Within r²SCAN, NiAs-type VP is found to have a magnetic moment of 0.00 Bohr magnetons per atom.
the La-Ni-In compound LaNi4In (space group Cmmm) was studied in r²SCAN, where its magnetic moment equals 0.00 Bohr magnetons per atom.
Within r²SCAN, the Cs-Pt-Cd-Tl compound Cs2Pt3CdTl4 (space group R-3m) is found to have a magnetic moment of 0.00 Bohr magnetons per atom.
Within r²SCAN, the Mg-Pt-Cd compound Mg2PtCd (space group Fm-3m) is found to have a magnetic moment of 0.00 Bohr magnetons per atom.
ZrAs2O7 (space group P212121) was studied in r²SCAN, where its magnetic moment equals 0.00 Bohr magnetons per atom.
Within r²SCAN, promethium rhodium arsenide (PmRhAs) (space group I41md) (remark: 4f moments left out) is found to have a magnetic moment of 0.00 Bohr magnetons per atom.
Hf2N2Po (space group P-3m1) was studied in r²SCAN+rVV10, where its magnetic moment equals 0.00 Bohr magnetons per atom.
B2 ScZn was studied in GGA-PBE, where its magnetic moment equals 0.00 Bohr magnetons per atom.
Within r²SCAN+rVV10, hafnium tin sulfide (HfSnS3) (space group Pnma) is found to have a magnetic moment of 0.00 Bohr magnetons per atom.
the K-Ba-Sr-Ir compound KBaSrIr (space group P3m1) was studied in r²SCAN, where its magnetic moment equals 0.00 Bohr magnetons per atom.
Within r²SCAN, lanthanum osmium carbide (LaOs2C2) (space group Fddd) is found to have a magnetic moment of 0.00 Bohr magnetons per atom.
Within r²SCAN+rVV10, Cs2SeS (space group Pmc21) is found to have a magnetic moment of 0.00 Bohr magnetons per atom.